With HSE06, we obtain for a (101) film of Sc3CuAl2 (about 12 Å thick ({310} on the underlying cubic axes), with In for the outermost Al) a work function of 3.58 eV.
Calculations on a neutral Si vacancy in La2CoSi (space group R3m) (28-atom cell, from the pure elements) with HSE06 (remark: doubtful: it includes the strain energy of another functional's geometry) yield a defect formation energy of 2.87 eV.